Computed values

Ga2STe in R-3m by PBEsol -> N(E) within ~0.2 eV of EF 0.416 states/eV per atom, ⟨vF⟩ 8.659 10⁵ m/s
MnAs2O6 in P-31m by r2SCAN -> largest atomic spin magnetic moment 4.486 Bohr magnetons